| Formula | System | Theory | Remark | Result |
|---|---|---|---|---|
| Mg substituting for Si at the coincidence interface of Si-terminated CoSi2(111) with two sheets of graphene | one solute atom per 1.10 nm², matched at 3:7 surface cells, rotated by 10.9°, graphene strained by 0.1% and 0.1% | r2SCAN+rVV10 | not checked against measurements; an idealized interface, with no sites tried inside the graphene | free-surface segregation energy from a substitutional site in bulk CoSi2 (negative if bound) (solute on the graphene fracture surface) 1.57 eV |
| Ag replacing Co at the coincident-site interface formed by Si-terminated CoSi$_{2}$(111) and Ta-terminated WC-type TaN(0001) | one solute atom per 0.86 nm², matched at 7:12 surface cells, rotated by 10.9°, TaN strained by -2.2% and -2.2% | DFT (r2SCAN) | not checked against measurements; an idealized interface, with no sites tried inside the TaN; the conductor would break within itself first | E$_{seg}$,FS (substitutional site in bulk CoSi$_{2}$, solute on the CoSi$_{2}$ fracture surface, negative if favourable) -1.49 eV |